monoclinic Ga$_2$O$_3$, Ti$_\text{Ga}$–V$_\text{O}$, with the Ga site 6-coordinated by O (⟨d⟩ = 2.00 Å) and the O site 3-coordinated by Ga (⟨d⟩ = 1.87 Å), net spin moment 0 μ_B at q = +1, 1 μ_B at q = 0 by HSE (remark: the pair isn't bound at some charges; such barriers missed their lab check, and real ones can be far lower) -> height of the crossing point above the initial-state minimum in the configuration coordinate diagram, electron capture at q = +1 0.01 eV, nonradiative electron capture barrier in the Marcus approximation, charge state +1 before capture 0.01 eV
clean Al(111), C atom (in C12H10Co2O6; bonded to H, C and 2 Co) of reacted dicobalt hexacarbonyl tert-butylacetylene (rearranged), adsorbate coverage of 0.91 per nm² by r²SCAN on r²SCAN+rVV10 geometries (remark: other products may be lower) -> Bader charge on C in the ground state -0.35 e
interstitial Ge defect in the near-interface region of a HfO$_2$/SiO$_2$/Si$_{0.75}$Ge$_{0.25}$(001) stack with the Si$_{0.75}$Ge$_{0.25}$ strained to match Si, 2.3 Å into the amorphous SiO2 from interface 4, the lower (001) face of Si0.75Ge0.25 against SiO2, bonded to 3 O at charge +2, bonded to 1 H + 1 O + 1 Si at charge 0 by HISS (remark: one site in one model; shallow levels aren't counted; the defect moves or rebonds away from this site) -> defect charge q stable over the whole Si$_{0.75}$Ge$_{0.25}$ bandgap 0.00 e
tetragonal BaTiO$_3$ (#99), point defect As$_\text{O}$, site 1b, first coordination shell 2 × Ti, average site–Ti distance 2.05 Å by r²SCAN (remark: the perfect host is probably unstable at 0 K) -> Q$_{Bader}$(As), q = +7 2.60 e